{"formula": "famatinite-type InGa₃P₄", "case": "neutral phosphorus antisite on the gallium site (site 1 of 2), supercell size: 32 atoms", "xc": "GGA-PBEsol", "theoretical largest energy gap near the Fermi level [eV]": 0.285, "theoretical HOMO-LUMO gap [eV]": 0.000}
{"formula": "Ga₃Al₃AsSb₅", "sg": "Pm, monoclinic", "case": "zinc at the gallium position (site 1 of 3), on 1 of 6 sublattice sites", "xc": "HSE", "theoretical largest energy gap near the Fermi level [eV]": 0.758, "theoretical HOMO-LUMO gap [eV]": 0.000}